First-principles data

* (010) sodium peroxide surface [Immm], d_slab = 9.7 Å: HISS computed E_g^dir 3.860 eV
* beta-cuprous iodide [P-3m1]: LDA computed E_g^dir 1.415 eV [observed: CuI (sphalerite, F-43m): band gap 3.06 eV (298 K)]
* Hg2ZnSe3 [P3m1], (11-20) surface, 6.3 Å film: HSE06 computed E_g^dir 1.798 eV
* Ag2B2SSe3 [C2], (100) surface, 9.0 Å film: HSE06 computed E_g^dir 2.647 eV
* (100) CdPSb surface [C2], d_slab = 6.6 Å: HISS computed E_g^dir 0.528 eV
* AsIn2P [Pmc2_1]: LAK computed E_g^dir 1.095 eV
* CsPSSe2 [Immm]: LDA computed E_g^dir 1.286 eV
* SrTa2O6, (010) film, about 8 Å thick (on the ordered crystal's own axes), with Sb for the outermost Ta: HSE06 computed E_g^dir 4.186 eV